Calculated properties

* Mn2 O8 Ti3 (space group C2/m): PBEsol, on the structure from r2SCAN+U, of the electrons alone, at long wavelengths refractive index in PBEsol 2.594, birefringence in PBEsol 0.228
* Gd3CuO6 (space group P-1): PBEsol, on the structure from r2SCAN+U, of the electrons alone, at long wavelengths refractive index in PBEsol 2.616, birefringence in PBEsol 0.631
* B1 SrO: PBEsol, on the structure from r2SCANh, of the electrons alone, at long wavelengths refractive index in PBEsol 1.965, birefringence in PBEsol 0.000; vs experiment: refractive index = 1.87 (at 589.3 nm, 293 K)
* Ca4 Mn1 O5 (space group I4/m): PBEsol, on the structure from r2SCAN+U, of the electrons alone, at long wavelengths refractive index in PBEsol 2.089, birefringence in PBEsol 0.065
* FeSi-type RuSi (space group P213): PBEsol, on the structure from r2SCAN0, of the electrons alone, at long wavelengths refractive index in PBEsol 6.681, birefringence in PBEsol 0.000